Calculated properties

formula, case, method, remark, result
H_i defect in amorphous In-Ga-Sn-Zn oxide (In:Ga:Sn:Zn = 2:1:1:2), realization no. 5 of the 145-atom cell, r2SCAN + transition-state theory, a learned potential made the glass; not checked against measurements, D_H/D_D at 100 °C 1.5; D_H/D_D at 200 °C 1.4; D_H/D_D at 300 °C 1.4; D_H/D_D at 400 °C 1.3
interstitial hydrogen in amorphous indium aluminum zinc oxide (In:Al:Zn = 3:1:2), realization no. 3 of the 154-atom cell, r2SCAN + transition-state theory, a learned potential made the glass; not checked against measurements, D_H/D_D at 100 °C 1.5; D_H/D_D at 200 °C 1.4; D_H/D_D at 300 °C 1.4; D_H/D_D at 400 °C 1.3
"H_i defect in amorphous In-Sn oxide, cation ratio In:Sn = 5:1", realization no. 1 of the 155-atom cell, r2SCAN + transition-state theory, a learned potential made the glass; not checked against measurements, D_H/D_D at 100 °C 2.4; D_H/D_D at 200 °C 2.1; D_H/D_D at 300 °C 1.8; D_H/D_D at 400 °C 1.7
interstitial H in amorphous In-Ga-Zn oxide (In:Ga:Zn = 5:1:6), 162-atom sample no. 6, r2SCAN + transition-state theory, a learned potential made the glass; not checked against measurements, D_H/D_D at 100 °C 1.8